Formula  Space group  Case  Method  Result
NbScPbBaO6  No. 146  -  LDA  calculated lowest direct bandgap 2.718 eV
InSe  I4/mmm  +1% biaxial strain in the (001) plane, other dimensions held  r2SCAN  average nearest-neighbor distance 2.644 Å; minimum first-shell distance around Se 2.644 Å; distance from selenium to the furthest atom in its first coordination sphere 3.385 Å
SnCdMg4S6  No. 10  -  HSE06  formation energy from the elements -1.2 eV/atom
monoclinic NbTe2  C2/m  -0.5% biaxial strain in the (100) plane  r2SCAN  DOS within ~0.2 eV of E_F 0.412 states/eV per atom